Relaxed structures from a DFT study of the reaction SiHCl* → SiCl* + H* (decomposition of an adsorbed fragment; the group's H moves to a surface Si atom that is two bonds from its site) bridging the two atoms of one dimer (Si and Si) on otherwise clean Si0.5Ge0.5(001)-2×1, strained to the lattice of Si (−2.0%)

They can include metastable forms and reference structures, such as a clean host or a free molecule. Learned potentials proposed many of the starting structures, and made any amorphous part.

A slab (ClGe55H33Si58), relaxed in r2SCAN+rVV10 with the first 64 atoms held:
147
Lattice="15.3748 0 0 0 15.3748 0 0 0 25" pbc="T T F"
H 1.922 0.803 6.033
H 5.766 0.766 6
H 9.609 0.803 6.033
H 13.453 0.766 6
H 1.922 3.04 6.033
H 9.609 3.04 6.033
H 5.766 3.078 6
H 13.453 3.078 6
H 1.922 4.647 6.033
H 5.766 4.647 6.033
H 9.609 4.61 6
H 13.453 4.61 6
H 1.922 6.884 6.033
H 5.766 6.884 6.033
H 9.609 6.921 6
H 13.453 6.921 6
H 1.922 8.453 6
H 5.766 8.453 6
H 9.609 8.453 6
H 13.453 8.491 6.033
H 13.453 10.728 6.033
H 1.922 10.765 6
H 5.766 10.765 6
H 9.609 10.765 6
H 1.922 12.335 6.033
H 5.766 12.335 6.033
H 9.609 12.297 6
H 13.453 12.335 6.033
H 1.922 14.571 6.033
H 5.766 14.571 6.033
H 9.609 14.609 6
H 13.453 14.571 6.033
Si 1.922 1.922 7.018
Ge 5.766 1.922 7.018
Si 9.609 1.922 7.018
Ge 13.453 1.922 7.018
Si 1.922 5.766 7.018
Si 5.766 5.766 7.018
Ge 9.609 5.766 7.018
Ge 13.453 5.766 7.018
Ge 1.922 9.609 7.018
Ge 5.766 9.609 7.018
Ge 9.609 9.609 7.018
Si 13.453 9.609 7.018
Si 1.922 13.453 7.018
Si 5.766 13.453 7.018
Ge 9.609 13.453 7.018
Si 13.453 13.453 7.018
Si 0 1.922 8.424
Ge 3.844 1.922 8.424
Si 7.687 1.922 8.424
Ge 11.531 1.922 8.424
Ge 0 5.766 8.424
Si 3.844 5.766 8.424
Ge 7.687 5.766 8.424
Ge 11.531 5.766 8.424
Ge 0 9.609 8.424
Si 3.844 9.609 8.424
Si 7.687 9.609 8.424
Si 11.531 9.609 8.424
Ge 0 13.453 8.424
Ge 3.844 13.453 8.424
Si 7.687 13.453 8.424
Si 11.531 13.453 8.424
Si 7.677 0.002 9.785
Si 15.33 0.03 9.807
Ge 7.652 3.816 9.832
Si 11.584 3.841 9.837
Ge 15.321 3.812 9.847
Si 3.88 3.866 9.78
Ge 3.846 7.688 9.822
Ge 11.547 7.72 9.843
Si 15.364 7.686 9.813
Ge 3.867 11.504 9.826
Si 7.699 11.524 9.785
Si 11.54 11.525 9.79
Si 15.359 11.535 9.815
Ge 3.843 0 9.877
Ge 7.677 7.717 9.854
Ge 11.564 15.346 9.856
Si 1.855 0.03 11.148
Si 9.573 0 11.136
Ge 1.971 3.813 11.143
Si 1.883 7.712 11.137
Si 1.9 11.514 11.117
Si 9.615 11.515 11.131
Ge 9.634 3.77 11.169
Si 9.616 7.712 11.193
Ge 5.807 0.007 11.316
Si 13.488 0.02 11.292
Ge 5.721 3.837 11.304
Si 13.43 3.81 11.31
Ge 13.495 7.7 11.296
Ge 5.817 11.53 11.282
Ge 13.454 11.563 11.272
Ge 5.752 7.691 11.352
Si 9.603 13.445 12.441
Si 1.926 1.896 12.527
Ge 1.921 5.789 12.536
Ge 9.617 5.768 12.515
Si 1.908 9.626 12.456
Si 9.592 9.606 12.542
Ge 1.906 13.446 12.493
Si 9.614 1.852 12.555
Si 13.417 1.913 12.707
Si 13.542 9.635 12.699
Si 13.501 13.499 12.703
Ge 5.744 1.922 12.818
Ge 5.771 5.749 12.809
Ge 13.505 5.737 12.757
Ge 5.737 9.636 12.812
Ge 5.776 13.443 12.795
Ge 0.036 1.869 14.033
Si 0.12 9.543 14
Ge 11.554 9.567 14.015
Si 3.665 9.707 14.028
Si 7.841 13.413 14.016
Ge 11.474 13.663 13.981
Ge 11.44 1.873 14.066
Si 3.701 2.002 14.075
Ge 7.807 5.624 14.137
Ge 11.468 5.674 14.082
Si 0.096 5.913 14.118
Si 7.778 9.721 14.08
Si 3.742 13.279 14.077
Si 0.047 13.582 14.072
Ge 7.786 2.06 14.169
Ge 3.772 5.631 14.213
Si 8.737 0.019 14.831
Si 0.953 3.889 14.844
Si 2.803 7.69 14.808
Si 0.946 11.575 14.774
Ge 10.606 11.598 14.845
Ge 2.864 15.32 14.882
Si 8.319 7.71 15.113
Si 10.892 7.658 15.223
Si 10.812 3.782 15.342
Si 8.315 11.579 15.414
Si 0.576 7.764 15.524
Ge 0.482 0.009 15.688
Ge 11.009 0.018 15.705
Ge 3.213 3.744 15.747
Ge 3.217 11.488 15.659
Ge 8.352 3.856 15.81
H 11.567 3.779 16.632
Si 9.54 7.739 17.098
Cl 9.52 9.673 17.891

A slab (ClGe55H33Si58), relaxed in r2SCAN+rVV10 with the first 64 atoms held:
147
Lattice="15.3748 0 0 0 15.3748 0 0 0 25" pbc="T T F"
H 1.922 0.803 6.033
H 5.766 0.766 6
H 9.609 0.803 6.033
H 13.453 0.766 6
H 1.922 3.04 6.033
H 9.609 3.04 6.033
H 5.766 3.078 6
H 13.453 3.078 6
H 1.922 4.647 6.033
H 5.766 4.647 6.033
H 9.609 4.61 6
H 13.453 4.61 6
H 1.922 6.884 6.033
H 5.766 6.884 6.033
H 9.609 6.921 6
H 13.453 6.921 6
H 1.922 8.453 6
H 5.766 8.453 6
H 9.609 8.453 6
H 13.453 8.491 6.033
H 13.453 10.728 6.033
H 1.922 10.765 6
H 5.766 10.765 6
H 9.609 10.765 6
H 1.922 12.335 6.033
H 5.766 12.335 6.033
H 9.609 12.297 6
H 13.453 12.335 6.033
H 1.922 14.571 6.033
H 5.766 14.571 6.033
H 9.609 14.609 6
H 13.453 14.571 6.033
Si 1.922 1.922 7.018
Ge 5.766 1.922 7.018
Si 9.609 1.922 7.018
Ge 13.453 1.922 7.018
Si 1.922 5.766 7.018
Si 5.766 5.766 7.018
Ge 9.609 5.766 7.018
Ge 13.453 5.766 7.018
Ge 1.922 9.609 7.018
Ge 5.766 9.609 7.018
Ge 9.609 9.609 7.018
Si 13.453 9.609 7.018
Si 1.922 13.453 7.018
Si 5.766 13.453 7.018
Ge 9.609 13.453 7.018
Si 13.453 13.453 7.018
Si 0 1.922 8.424
Ge 3.844 1.922 8.424
Si 7.687 1.922 8.424
Ge 11.531 1.922 8.424
Ge 0 5.766 8.424
Si 3.844 5.766 8.424
Ge 7.687 5.766 8.424
Ge 11.531 5.766 8.424
Ge 0 9.609 8.424
Si 3.844 9.609 8.424
Si 7.687 9.609 8.424
Si 11.531 9.609 8.424
Ge 0 13.453 8.424
Ge 3.844 13.453 8.424
Si 7.687 13.453 8.424
Si 11.531 13.453 8.424
Si 7.676 0.007 9.797
Si 15.331 0.026 9.805
Ge 7.644 3.809 9.816
Si 11.589 3.827 9.824
Ge 15.321 3.809 9.841
Si 3.865 3.858 9.77
Ge 3.845 7.696 9.819
Ge 11.566 7.73 9.828
Si 15.372 7.695 9.811
Ge 3.866 11.504 9.83
Si 7.704 11.522 9.792
Si 11.541 11.524 9.794
Si 15.344 11.526 9.833
Ge 3.853 0.007 9.89
Ge 7.681 7.723 9.852
Ge 11.543 15.354 9.872
Si 1.856 0.027 11.149
Ge 9.63 3.734 11.128
Ge 1.966 3.813 11.144
Si 1.886 7.716 11.141
Si 1.896 11.512 11.12
Si 9.625 11.502 11.14
Si 9.551 0.012 11.184
Si 9.639 7.757 11.162
Ge 5.708 3.815 11.277
Si 13.433 3.801 11.3
Ge 5.749 7.725 11.345
Ge 13.507 7.729 11.289
Ge 5.818 11.536 11.288
Ge 13.43 11.523 11.313
Si 13.485 15.366 11.284
Ge 5.823 0.016 11.352
Ge 9.69 5.757 12.367
Si 9.584 13.438 12.447
Si 1.924 1.895 12.525
Ge 1.933 5.788 12.535
Si 1.898 9.627 12.467
Ge 1.902 13.447 12.497
Si 9.568 1.888 12.618
Si 9.595 9.611 12.579
Si 13.436 1.888 12.681
Ge 5.708 5.738 12.73
Ge 13.552 5.755 12.702
Si 13.485 13.477 12.715
Si 13.469 9.599 12.792
Ge 5.758 9.655 12.841
Ge 5.789 13.445 12.817
Ge 5.75 1.956 12.867
Ge 7.823 5.802 13.855
Ge 11.464 1.807 14.041
Ge 0.035 1.852 14.035
Ge 11.505 5.74 13.95
Si 0.105 9.528 14.015
Si 3.668 9.718 14.031
Si 7.853 13.383 14.044
Ge 11.445 13.576 13.985
Si 3.685 2.01 14.089
Si 0.105 5.91 14.111
Si 7.807 9.802 14.111
Si 3.741 13.28 14.082
Si 0.04 13.566 14.072
Ge 3.775 5.636 14.218
Ge 11.466 9.45 14.192
Ge 7.769 2.087 14.346
Si 0.942 3.881 14.837
Si 2.814 7.701 14.807
Si 0.937 11.559 14.784
Si 8.757 0.001 14.881
Ge 10.51 11.541 14.908
Ge 2.858 15.317 14.887
Si 8.259 7.733 15.102
Si 11.057 3.817 15.207
Si 10.656 7.458 15.333
Ge 8.687 4.228 15.509
Si 0.589 7.75 15.53
Si 8.226 11.612 15.593
Ge 3.208 11.491 15.665
Ge 11.035 15.344 15.696
Ge 0.476 15.368 15.69
Ge 3.197 3.752 15.754
H 11.68 3.881 16.563
Si 9.068 6.475 16.892
Cl 8.994 6.844 18.923

A slab (ClGe55H35Si58), relaxed in r2SCAN+rVV10 with the first 64 atoms held:
149
Lattice="15.3748 0 0 0 15.3748 0 0 0 25" pbc="T T F"
H 1.922 0.803 6.033
H 5.766 0.766 6
H 9.609 0.803 6.033
H 13.453 0.766 6
H 1.922 3.04 6.033
H 9.609 3.04 6.033
H 5.766 3.078 6
H 13.453 3.078 6
H 1.922 4.647 6.033
H 5.766 4.647 6.033
H 9.609 4.61 6
H 13.453 4.61 6
H 1.922 6.884 6.033
H 5.766 6.884 6.033
H 9.609 6.921 6
H 13.453 6.921 6
H 1.922 8.453 6
H 5.766 8.453 6
H 9.609 8.453 6
H 13.453 8.491 6.033
H 13.453 10.728 6.033
H 1.922 10.765 6
H 5.766 10.765 6
H 9.609 10.765 6
H 1.922 12.335 6.033
H 5.766 12.335 6.033
H 9.609 12.297 6
H 13.453 12.335 6.033
H 1.922 14.571 6.033
H 5.766 14.571 6.033
H 9.609 14.609 6
H 13.453 14.571 6.033
Si 1.922 1.922 7.018
Ge 5.766 1.922 7.018
Si 9.609 1.922 7.018
Ge 13.453 1.922 7.018
Si 1.922 5.766 7.018
Si 5.766 5.766 7.018
Ge 9.609 5.766 7.018
Ge 13.453 5.766 7.018
Ge 1.922 9.609 7.018
Ge 5.766 9.609 7.018
Ge 9.609 9.609 7.018
Si 13.453 9.609 7.018
Si 1.922 13.453 7.018
Si 5.766 13.453 7.018
Ge 9.609 13.453 7.018
Si 13.453 13.453 7.018
Si 0 1.922 8.424
Ge 3.844 1.922 8.424
Si 7.687 1.922 8.424
Ge 11.531 1.922 8.424
Ge 0 5.766 8.424
Si 3.844 5.766 8.424
Ge 7.687 5.766 8.424
Ge 11.531 5.766 8.424
Ge 0 9.609 8.424
Si 3.844 9.609 8.424
Si 7.687 9.609 8.424
Si 11.531 9.609 8.424
Ge 0 13.453 8.424
Ge 3.844 13.453 8.424
Si 7.687 13.453 8.424
Si 11.531 13.453 8.424
Si 7.678 0.001 9.785
Si 15.328 0.027 9.809
Ge 7.657 3.816 9.826
Si 11.59 3.843 9.828
Ge 15.322 3.813 9.845
Si 3.88 3.867 9.781
Ge 3.848 7.689 9.828
Ge 11.54 7.718 9.845
Si 15.358 7.687 9.819
Ge 3.873 11.502 9.833
Si 7.692 11.53 9.777
Si 11.546 11.534 9.779
Si 15.359 11.535 9.821
Ge 7.677 7.714 9.857
Ge 11.562 15.345 9.855
Ge 3.839 15.371 9.875
Si 1.853 0.026 11.148
Ge 1.97 3.813 11.144
Si 1.88 7.715 11.14
Si 1.903 11.51 11.121
Si 9.615 11.536 11.095
Si 9.574 15.368 11.14
Ge 9.642 3.808 11.153
Si 9.614 7.721 11.201
Si 13.482 0.007 11.294
Ge 5.729 3.843 11.301
Si 13.429 3.813 11.307
Ge 13.485 7.71 11.306
Ge 5.824 11.511 11.296
Ge 13.449 11.555 11.276
Ge 5.803 15.356 11.311
Ge 5.754 7.703 11.364
Si 1.922 1.894 12.524
Si 9.626 1.876 12.502
Ge 1.917 5.788 12.534
Ge 9.618 5.773 12.534
Si 1.91 9.625 12.468
Si 9.572 9.658 12.483
Ge 1.903 13.445 12.497
Si 9.581 13.446 12.452
Si 13.426 1.909 12.693
Si 13.509 9.641 12.726
Si 13.487 13.487 12.715
Ge 5.703 1.911 12.785
Ge 5.748 5.749 12.818
Ge 13.504 5.738 12.758
Ge 5.787 13.429 12.809
Ge 5.782 9.628 12.856
Ge 11.439 1.837 14.038
Ge 0.035 1.863 14.033
Si 0.108 9.545 14.004
Ge 11.477 9.599 13.993
Si 3.679 9.702 14.035
Ge 11.45 13.611 13.997
Ge 7.782 1.909 14.065
Si 3.686 1.993 14.082
Ge 11.473 5.73 14.093
Ge 7.797 5.754 14.134
Si 0.093 5.915 14.119
Si 7.861 9.746 14.088
Si 3.743 13.267 14.081
Si 7.838 13.311 14.059
Si 0.041 13.575 14.075
Ge 3.754 5.632 14.222
Si 0.945 3.888 14.842
Si 2.798 7.697 14.818
Si 0.943 11.569 14.783
Si 8.759 15.285 14.847
Ge 10.49 11.592 14.907
Ge 2.859 15.304 14.883
Si 10.833 7.699 15.229
Si 8.392 7.776 15.23
Si 10.925 3.777 15.311
Ge 8.502 3.805 15.41
Si 0.568 7.765 15.525
Si 8.199 11.546 15.604
Ge 0.477 0.003 15.69
Ge 11.029 0.004 15.698
Ge 3.213 11.48 15.665
Ge 3.199 3.739 15.751
H 11.5 3.742 16.686
H 7.919 3.74 16.828
Si 9.621 7.706 17.193
H 9.613 6.417 17.93
Cl 9.713 9.269 18.523

A slab (ClGe55H33Si58), relaxed in r2SCAN+rVV10 with the first 64 atoms held:
147
Lattice="15.3748 0 0 0 15.3748 0 0 0 25" pbc="T T F"
H 1.922 0.803 6.033
H 5.766 0.766 6
H 9.609 0.803 6.033
H 13.453 0.766 6
H 1.922 3.04 6.033
H 9.609 3.04 6.033
H 5.766 3.078 6
H 13.453 3.078 6
H 1.922 4.647 6.033
H 5.766 4.647 6.033
H 9.609 4.61 6
H 13.453 4.61 6
H 1.922 6.884 6.033
H 5.766 6.884 6.033
H 9.609 6.921 6
H 13.453 6.921 6
H 1.922 8.453 6
H 5.766 8.453 6
H 9.609 8.453 6
H 13.453 8.491 6.033
H 13.453 10.728 6.033
H 1.922 10.765 6
H 5.766 10.765 6
H 9.609 10.765 6
H 1.922 12.335 6.033
H 5.766 12.335 6.033
H 9.609 12.297 6
H 13.453 12.335 6.033
H 1.922 14.571 6.033
H 5.766 14.571 6.033
H 9.609 14.609 6
H 13.453 14.571 6.033
Si 1.922 1.922 7.018
Ge 5.766 1.922 7.018
Si 9.609 1.922 7.018
Ge 13.453 1.922 7.018
Si 1.922 5.766 7.018
Si 5.766 5.766 7.018
Ge 9.609 5.766 7.018
Ge 13.453 5.766 7.018
Ge 1.922 9.609 7.018
Ge 5.766 9.609 7.018
Ge 9.609 9.609 7.018
Si 13.453 9.609 7.018
Si 1.922 13.453 7.018
Si 5.766 13.453 7.018
Ge 9.609 13.453 7.018
Si 13.453 13.453 7.018
Si 0 1.922 8.424
Ge 3.844 1.922 8.424
Si 7.687 1.922 8.424
Ge 11.531 1.922 8.424
Ge 0 5.766 8.424
Si 3.844 5.766 8.424
Ge 7.687 5.766 8.424
Ge 11.531 5.766 8.424
Ge 0 9.609 8.424
Si 3.844 9.609 8.424
Si 7.687 9.609 8.424
Si 11.531 9.609 8.424
Ge 0 13.453 8.424
Ge 3.844 13.453 8.424
Si 7.687 13.453 8.424
Si 11.531 13.453 8.424
Si 7.679 0.002 9.785
Si 15.329 0.027 9.807
Ge 7.657 3.816 9.828
Si 11.585 3.842 9.833
Ge 15.321 3.813 9.844
Si 3.88 3.867 9.78
Ge 3.844 7.69 9.823
Ge 11.541 7.719 9.846
Si 15.359 7.688 9.816
Ge 3.872 11.503 9.831
Si 7.697 11.526 9.782
Si 11.544 11.53 9.785
Si 15.359 11.535 9.82
Ge 7.677 7.715 9.856
Ge 11.563 15.346 9.855
Ge 3.84 15.373 9.875
Si 1.854 0.027 11.148
Ge 1.97 3.813 11.142
Si 1.879 7.716 11.139
Si 1.903 11.512 11.118
Si 9.618 11.522 11.114
Si 9.575 15.367 11.139
Ge 9.636 3.789 11.164
Si 9.613 7.721 11.202
Si 13.486 0.006 11.291
Ge 5.727 3.843 11.3
Si 13.431 3.811 11.307
Ge 13.489 7.713 11.302
Ge 5.822 11.52 11.292
Ge 13.451 11.557 11.277
Ge 5.805 15.364 11.311
Ge 5.75 7.71 11.354
Si 9.592 13.444 12.448
Si 1.925 1.896 12.522
Si 9.629 1.865 12.527
Ge 1.922 5.788 12.533
Ge 9.635 5.766 12.531
Si 1.907 9.627 12.464
Si 9.575 9.632 12.52
Ge 1.904 13.446 12.496
Si 13.431 1.905 12.691
Ge 13.514 5.742 12.75
Si 13.512 9.642 12.724
Si 13.488 13.489 12.714
Ge 5.713 1.917 12.793
Ge 5.748 5.758 12.802
Ge 5.769 9.634 12.843
Ge 5.786 13.437 12.804
Ge 11.455 1.833 14.044
Ge 0.039 1.865 14.031
Si 0.11 9.547 14.001
Ge 11.5 9.574 14.019
Si 3.675 9.706 14.03
Si 7.842 13.342 14.039
Ge 11.454 13.613 13.998
Si 3.69 1.996 14.078
Ge 7.774 1.953 14.105
Ge 11.492 5.731 14.089
Ge 7.787 5.773 14.122
Si 0.098 5.916 14.117
Si 7.827 9.746 14.099
Si 3.745 13.271 14.079
Si 0.042 13.578 14.074
Ge 3.762 5.635 14.217
Si 0.952 3.89 14.839
Si 2.8 7.698 14.812
Si 0.944 11.572 14.78
Si 8.754 15.317 14.838
Ge 10.509 11.582 14.9
Ge 2.861 15.307 14.881
Si 8.369 7.773 15.229
Si 10.94 3.781 15.3
Si 10.874 7.673 15.272
Ge 8.498 3.855 15.463
Si 0.572 7.767 15.523
Si 8.215 11.571 15.565
Ge 0.48 0.005 15.689
Ge 11.025 0.001 15.703
Ge 3.21 3.742 15.748
Ge 3.215 11.483 15.663
H 11.533 3.754 16.667
Si 9.601 7.593 17.232
Cl 9.706 9.507 18.091
